First-principles data

r²SCAN+SOC gives Cs$_3$Fe$_2$F$_9$ (P6$_3$/mmc) an orbital moments (spins along c, Fe) of 0.013 μB and an orbital moments (spins along a, Fe) of 0.012 μB.
r²SCAN+SOC predicts that FrFeMo2O8 (P-3) has an orbital moments (spins along [−0.09 −0.11 1], Fe) of 0.011 μB and an orbital moments (spins along [1 −0.06 0.01], Fe) of 0.011 μB.